Simulation summary

## CsHgScS3 (cesium mercury scandium sulfide) (P21/m)
r²SCAN+rVV10 results
density: 4.67 g/cc
energy of cohesion: 3.84 eV per atom

## ZnGeTeO6 (P312)
r²SCAN results
density: 6.19 g/cc
energy above the convex hull of competing phases: 7 meV per atom
energy of cohesion: 4.17 eV per atom